Computed values

Calculations on C10H23N2O2PS2 (P-1) with r2SCAN+rVV10 yield a density of states effective mass for electrons of 6.2 mₑ, a 300 K effective density of conduction-band states NC of 3.9e+20 per cm³, a CB1–CB2 separation of 0.01 eV, a mh* (DOS) of 18 mₑ, a hole effective density of states (Nv) at 300 K of 1.9e+21 per cm³ and an energy separation between the two highest valence bands of 0.17 eV.
Calculations on monoclinic Sr2Co(OH)6 (P2_1/c, monoclinic) with r2SCAN+U yield a density of states effective mass for electrons of 17 mₑ, a 300 K effective density of conduction-band states NC of 1.8e+21 per cm³, an energy difference from the first conduction band to the next with the same spin of 0.20 eV, an effective mass of a hole (m*h) of 10 mₑ, a mh* (DOS) of 10 mₑ and a hole effective density of states (Nv) at 300 K of 8.1e+20 per cm³.
With r2SCAN+rVV10, we obtain for orthorhombic Ra2ThS4 (Pbam, orthorhombic) a density of states effective mass for electrons of 0.75 mₑ, a 300 K effective density of conduction-band states NC of 1.6e+19 per cm³, a CB1–CB2 separation of 0.26 eV, an effective mass of a hole (m*h) of 2.5 mₑ, a mh* (DOS) of 4.2 mₑ and a hole effective density of states (Nv) at 300 K of 2.1e+20 per cm³.
Calculations on C2H2N8O3Pb (C2/c) with r2SCAN+rVV10 yield a density of states effective mass for electrons of 4.0 mₑ, a 300 K effective density of conduction-band states NC of 2e+20 per cm³, a CB1–CB2 separation of 0.14 eV, an effective mass of a hole (m*h) of 4.6 mₑ, a mh* (DOS) of 9.2 mₑ and a hole effective density of states (Nv) at 300 K of 7e+20 per cm³.
With r2SCAN+rVV10, we obtain for cubic Fr2RuBr6 (Fm-3m, cubic) a density of states effective mass for electrons of 9.4 mₑ, a 300 K effective density of conduction-band states NC of 7.2e+20 per cm³, an energy difference from the first conduction band to the next with the same spin of 0.00 eV, an E_CBM(opposite spin) − E_CBM of 0.82 eV, an effective mass of a hole (m*h) of 9.7 mₑ and a mh* (DOS) of 12 mₑ.
With r2SCAN+rVV10, we obtain for rhombohedral RhI3 (R-3, rhombohedral) a density of states effective mass for electrons of 6.2 mₑ, a 300 K effective density of conduction-band states NC of 3.8e+20 per cm³, a CB1–CB2 separation of 0.00 eV, an effective mass of a hole (m*h) of 2.3 mₑ, a mh* (DOS) of 7.3 mₑ and a hole effective density of states (Nv) at 300 K of 4.9e+20 per cm³.
Calculations on rhombohedral SrBi2O4 (R-3m, rhombohedral) with r2SCAN+rVV10 yield a density of states effective mass for electrons of 5.1 mₑ, a 300 K effective density of conduction-band states NC of 2.9e+20 per cm³, a CB1–CB2 separation of 1.06 eV, an effective mass of a hole (m*h) of 1.8 mₑ, a mh* (DOS) of 6.5 mₑ and a hole effective density of states (Nv) at 300 K of 4.2e+20 per cm³.
Calculations on monoclinic NiS6F2 (C2/m, monoclinic) with r2SCAN+rVV10 yield a density of states effective mass for electrons of 2.1 mₑ, a 300 K effective density of conduction-band states NC of 7.5e+19 per cm³, a CB1–CB2 separation of 0.70 eV, an effective mass of a hole (m*h) of 1.5 mₑ, a mh* (DOS) of 3.0 mₑ and a hole effective density of states (Nv) at 300 K of 1.3e+20 per cm³.